Calculated properties

r2SCAN+rVV10 predicts that one Ne atom in amorphous La2Si2O7 network (guest stationary in the most stable position of one cell, its centre 2.91 Å from the nearest atom of the empty glass, nearest guest–host pair Ne–O at 2.92 Å) (remark: a learned potential made the glass; a structure isn't fully relaxed) has a Bader topological charge of Ne of -0.03 e, a max. glass-atom displacement of 0.03 Å and a strain energy of the glass network of 0.00 eV. r2SCAN+rVV10 predicts that one Ne atom in amorphous TiSi2O6 network (guest stationary in the most stable position of one cell, its centre 2.75 Å from the nearest atom of the empty glass, nearest guest–host pair Ne–O at 2.86 Å) (remark: a learned potential made the glass; bonds of the glass change; counted from a lower form of the glass) has a Bader topological charge of Ne of -0.02 e, a max. glass-atom displacement of 0.73 Å and a strain energy of the glass network of 0.00 eV. r2SCAN+rVV10 predicts that one Ne atom in amorphous InGaZnO4 network (at one cell's bottleneck, in a ring of 2 Ga, 3 In, 1 Zn and 6 O atoms, centred 1.75 Å from the nearest atom of the undisturbed glass, closest contact Ne to O 2.27 Å, at the transition state) (remark: a learned potential made the glass; bonds of the glass change; a lower path may be missing) has a Bader topological charge of Ne of -0.06 e, a max. glass-atom displacement of 1.12 Å, a strain energy of the glass network of 1.52 eV and a residual strain energy after gas removal of 0.11 eV. r2SCAN+rVV10 predicts that one Ne atom in amorphous MgSiO3 (at one cell's bottleneck, in a ring of 3 Mg, 3 Si and 6 O atoms, centred 1.63 Å from the nearest atom of the undisturbed glass, closest contact Ne to O 2.33 Å, at the transition state) (remark: a learned potential made the glass; bonds of the glass change) has a Bader topological charge of Ne of -0.05 e, a max. glass-atom displacement of 1.47 Å and a strain energy of the glass network of 1.25 eV.